DFT results

Calculations on t-ZrO₂ with DFT-r2SCAN yield a shear modulus (Hill average) of 73.48 GPa, a Young's modulus (Hill average) of 195.3 GPa, an elastic constant C11 of 378.6 GPa, an elastic constant C12 of 227.9 GPa, an elastic constant C13 of 64.75 GPa and an elastic constant C33 of 303.4 GPa. In experiments on ZrO2 (P42/nmc), the Young's modulus is 205 GPa (298 K, partially stabilised with 3 mol% Y2O3). In experiments on ZrO2 (monoclinic, P21/c), the shear modulus is 96.3 GPa (polycrystal, 298 K).
Calculations on RbCoSe₂ (I-4m2) with PET-OMat-S (machine-learned potential) yield a shear modulus (Hill average) of 17.34 GPa, a Young's modulus (Hill average) of 45.08 GPa, an elastic constant C11 of 71.52 GPa, an elastic constant C12 of 19.51 GPa, an elastic constant C13 of 30.66 GPa and an elastic constant C33 of 41.18 GPa.
With PET-MAD-S 1.6 (machine-learned potential), we obtain for TiMoSi (Ima2) a shear modulus (Hill average) of 114.5 GPa, a Young's modulus (Hill average) of 280.0 GPa, a Poisson's ratio (Hill average) of 0.223, a longitudinal speed of sound in a polycrystal of 7.053 km/s, a transverse speed of sound in a polycrystal of 4.212 km/s and an elastic Debye temperature of 566.0 K.
With PET-OMat-S (machine-learned potential), we obtain for Cu₄TiTe₄ (I-42m) a shear modulus (Hill average) of 24.43 GPa, a Young's modulus (Hill average) of 63.39 GPa, an elastic constant C11 of 75.17 GPa, an elastic constant C12 of 37.27 GPa, an elastic constant C13 of 41.00 GPa and an elastic constant C33 of 81.59 GPa.
Calculations on VW₂N₃ (Cm) with PET-MAD-S 1.6 (machine-learned potential) yield a shear modulus (Hill average) of 150.0 GPa, a Young's modulus (Hill average) of 390.0 GPa, a Poisson's ratio (Hill average) of 0.300, a longitudinal speed of sound in a polycrystal of 6.312 km/s, a transverse speed of sound in a polycrystal of 3.372 km/s and an elastic Debye temperature of 526.4 K.
Calculations on ordered Hf₂.₅Zr₀.₅C (C2/m) with MACE-MPA-0 (machine-learned potential) yield a shear modulus (Hill average) of 34.31 GPa, a Young's modulus (Hill average) of 93.85 GPa, a highest zone-centre vibration of the computed cell of 543.3 cm⁻¹, an energy of mixing from Zr3C and Hf3C in the Immm structure of 1.152 meV/atom, a Poisson's ratio (Hill average) of 0.367 and a longitudinal speed of sound in a polycrystal of 3.769 km/s.
Calculations on Mg₂Cd₂Zn₂TeSe₅ (Pm) with PET-OMat-S (machine-learned potential) yield a shear modulus (Hill average) of 16.90 GPa, a Young's modulus (Hill average) of 44.98 GPa, a highest zone-centre vibration of the computed cell of 294.0 cm⁻¹, an energy of mixing from MgCdZnTe3 and MgCdZnSe3 in the R3m structure of 29.30 meV/atom, a Poisson's ratio (Hill average) of 0.331 and a longitudinal speed of sound in a polycrystal of 3.817 km/s.
With EAM (force field), we obtain for Ta₂FeCoPd₄ (Cmmm) (remark: doubtful: it relaxed to a cell whose proportions differ from the given one's by over 8%) a shear modulus (Hill average) of 46.21 GPa, a Young's modulus (Hill average) of 129.7 GPa, a Poisson's ratio (Hill average) of 0.403, a longitudinal speed of sound in a polycrystal of 4.726 km/s, a transverse speed of sound in a polycrystal of 1.901 km/s and an elastic Debye temperature of 262.0 K.
Calculations on V₂MoWO₁₀ (P-4) with rVV10 (remark: not the ground state) yield a shear modulus (Hill average) of 30.90 GPa, a Young's modulus (Hill average) of 70.59 GPa, a highest zone-centre vibration of the computed cell of 947.1 cm⁻¹, a largest spin moment on one atom of 0.667 μB, an energy of mixing from VMoO5 and VWO5 in the P4/n structure of 0.171 meV/atom and a Poisson's ratio (Hill average) of 0.142.
Calculations on ZnB₂SiO₆ (R-3) with DFT-PBEsol yield a shear modulus (Hill average) of 94.88 GPa, a Young's modulus (Hill average) of 244.1 GPa, an elastic constant C11 of 452.7 GPa, an elastic constant C12 of 144.1 GPa and an elastic constant C13 of 88.27 GPa.
Calculations on CdHg₂ZnS₄ (R3m) with PET-OMat-S (machine-learned potential) yield a shear modulus (Hill average) of 18.64 GPa, a Young's modulus (Hill average) of 50.10 GPa, an elastic constant C11 of 81.02 GPa, an elastic constant C12 of 38.66 GPa, an elastic constant C13 of 36.82 GPa and an elastic constant C33 of 96.04 GPa.
Calculations on Y2SSeH2 (P-3m1) with MACE-MPA-0+D3(BJ) (machine-learned potential) yield a shear modulus (Hill average) of 70.41 GPa, a Young's modulus (Hill average) of 170.6 GPa, an elastic constant C11 of 194.1 GPa, an elastic constant C12 of 57.62 GPa, an elastic constant C13 of 48.98 GPa and an elastic constant C33 of 189.0 GPa.
With PET-OMat-S (machine-learned potential), we obtain for CaIrAl₃ (I4mm) a shear modulus (Hill average) of 26.01 GPa, a Young's modulus (Hill average) of 70.21 GPa, an elastic constant C11 of 101.0 GPa, an elastic constant C12 of 55.54 GPa, an elastic constant C13 of 68.67 GPa and an elastic constant C33 of 123.0 GPa.
Calculations on AgNi₄Sn (F-43m) with MACE-MPA-0 (machine-learned potential) yield a shear modulus (Hill average) of 42.80 GPa, a Young's modulus (Hill average) of 116.0 GPa, an elastic constant C11 of 178.4 GPa, an elastic constant C12 of 111.3 GPa, an elastic constant C44 of 50.39 GPa and a Poisson's ratio (Hill average) of 0.355.
With PET-MAD-S 1.6 (machine-learned potential), we obtain for Cs2InP (Amm2) a shear modulus (Hill average) of 8.19 GPa, a Young's modulus (Hill average) of 21.26 GPa, a Poisson's ratio (Hill average) of 0.298, a longitudinal speed of sound in a polycrystal of 2.599 km/s, a transverse speed of sound in a polycrystal of 1.394 km/s and an elastic Debye temperature of 134.9 K.
Calculations on LaScPd2Ga2 (P-3m1) with MACE-MPA-0 (machine-learned potential) yield a shear modulus (Hill average) of 24.37 GPa, a Young's modulus (Hill average) of 65.99 GPa, an elastic constant C11 of 143.6 GPa, an elastic constant C12 of 81.94 GPa, an elastic constant C13 of 45.33 GPa and an elastic constant C33 of 86.69 GPa.
Calculations on In₃Al₂SbAs₄ (R3m) with PET-MAD-S 1.6 (machine-learned potential) yield a shear modulus (Hill average) of 28.47 GPa, a Young's modulus (Hill average) of 73.44 GPa, an elastic constant C11 of 99.18 GPa, an elastic constant C12 of 38.57 GPa, an elastic constant C13 of 33.47 GPa and an elastic constant C33 of 114.5 GPa.
Calculations on Ge₃STe₂ (Cm) with PET-OMat-S (machine-learned potential) yield a shear modulus (Hill average) of 16.94 GPa, a Young's modulus (Hill average) of 42.46 GPa, a Poisson's ratio (Hill average) of 0.254, a longitudinal speed of sound in a polycrystal of 3.100 km/s, a transverse speed of sound in a polycrystal of 1.781 km/s and an elastic Debye temperature of 198.3 K.
With DFT-PBEsol, we obtain for CsCaSbCl6 (P312) a shear modulus (Hill average) of 4.37 GPa, a Young's modulus (Hill average) of 11.78 GPa, an elastic constant C11 of 24.00 GPa, an elastic constant C12 of 15.34 GPa and an elastic constant C13 of 9.23 GPa.
With PET-OMat-S (machine-learned potential), we obtain for Ga3In2Bi3Sb2 (C2) a shear modulus (Hill average) of 18.97 GPa, a Young's modulus (Hill average) of 48.15 GPa, a highest zone-centre vibration of the computed cell of 187.6 cm⁻¹, a Poisson's ratio (Hill average) of 0.270, a longitudinal speed of sound in a polycrystal of 3.096 km/s and a transverse speed of sound in a polycrystal of 1.739 km/s.
Calculations on CdZn₅S₄Te₂ (Cm) with PET-MAD-S 1.6 (machine-learned potential) yield a shear modulus (Hill average) of 26.55 GPa, a Young's modulus (Hill average) of 69.52 GPa, a Poisson's ratio (Hill average) of 0.309, a longitudinal speed of sound in a polycrystal of 4.442 km/s, a transverse speed of sound in a polycrystal of 2.333 km/s and an elastic Debye temperature of 271.8 K.
Calculations on CaMgAu₂ (P4/mmm) with PET-OMat-S (machine-learned potential) yield a shear modulus (Hill average) of 21.65 GPa, a Young's modulus (Hill average) of 58.06 GPa, an elastic constant C11 of 74.51 GPa, an elastic constant C12 of 53.45 GPa, an elastic constant C13 of 49.43 GPa and an elastic constant C33 of 97.47 GPa.
Calculations on NbAgCo₃Ni (R3m) with DFT-r2SCAN (remark: doubtful) yield a shear modulus (Hill average) of 86.26 GPa, a Young's modulus (Hill average) of 224.7 GPa, a highest zone-centre vibration of the computed cell of 375.4 cm⁻¹, an energy of mixing from NbAgCo4 and NbAgNi4 in the F-43m structure of 8.309 meV/atom, a Poisson's ratio (Hill average) of 0.302 and a longitudinal speed of sound in a polycrystal of 5.671 km/s.
With PET-MAD-S 1.6 (machine-learned potential), we obtain for CuHg₂AlSe₄ (I-4) a shear modulus (Hill average) of 18.56 GPa, a Young's modulus (Hill average) of 50.16 GPa, an elastic constant C11 of 70.77 GPa, an elastic constant C12 of 49.48 GPa, an elastic constant C13 of 48.81 GPa and an elastic constant C33 of 69.51 GPa.